{"formula": "Ru2Si", "sg": "Fm-3m, No. 225", "case": "at 4 GPa", "xc": "DFT (LDA)", "lowest zone-center optical phonon frequency (negative if imaginary) [cm-1]": 202.3}
{"formula": "I2BrF", "sg": "C2/m", "xc": "PET-MAD-S 1.6+D3(BJ) (machine-learned potential)", "B0 [GPa]": 8}
{"formula": "Ta10VCr", "sg": "C2/m, No. 12", "xc": "DFT-r2SCAN", "average distance from the Cr site to its 8 nearest neighbors [Å]": 2.747}
{"formula": "La2InFeO6", "sg": "R-3, No. 148", "case": "lattice parameters set to La2GaFeO6 values", "xc": "HISS", "theoretical bandgap energy [eV]": 4.27}
{"formula": "ZnSnO3", "sg": "C2/m, No. 12", "xc": "rVV10", "modulus of rigidity (Hill average) [GPa]": 35.81, "Young's modulus E in the Hill approximation [GPa]": 89.21, "νH": 0.245}
{"formula": "Ge3SiO8", "sg": "R-3", "case": "on the lattice of Sn3SiO8", "xc": "DFT-r2SCAN", "theoretical min. direct gap [eV]": 0.176}
{"formula": "RbAuS", "sg": "Cmcm, No. 63", "case": "lattice parameters set to KAuS values", "xc": "DFT-r2SCAN", "lowest zone-center optical phonon frequency (negative if imaginary) [cm-1]": 39.92}
{"formula": "AgAlSe2O8", "sg": "C2/m", "xc": "DFT-r2SCAN", "lattice parameter along the a axis [Å]": 8.099, "b-axis lattice constant [Å]": 5.314, "c lattice constant [Å]": 7.238, "volumetric mass density [g/cm3]": 4.489, "average nearest-neighbor distance [Å]": 1.724, "conventional unit-cell parameter β [degrees]": 92.24}